{"formula": "YCsP₄O₁₂", "sg": "#14", "xc": "DFT-r2SCAN", "number of 2p electrons per oxygen atom in filled states": 5.0, "oxygen 2p band centre (filled states only, valence band top at zero) [eV]": -2.66}
{"formula": "Hf-Zr-Ni-In compound Hf₂Zr₂Ni₂In₅", "sg": "#10", "xc": "DFT-r2SCAN", "DOS at the Fermi level (SOC included) [per eV per atom]": 0.47}
{"formula": "C₁₃H₁₄O₅", "sg": "#4", "xc": "DFT-HSE06", "computed min. direct gap [eV]": 5.36, "computed Eg (with SOC) [eV]": 5.28}
{"formula": "Ag-In compound Ag₁₃In₂", "sg": "#2", "xc": "DFT-r2SCAN", "mean Bader atomic volume of silver [Å^3]": 17.8, "mean Bader atomic volume of indium [Å^3]": 18.4}